Calculated properties

Crystal & Space group & Method & Magnetic moment [μB/atom] \\
\hline
intermetallic CrRh$_{2}$ & C2/m & DFT-PBEsol & 0.0 \\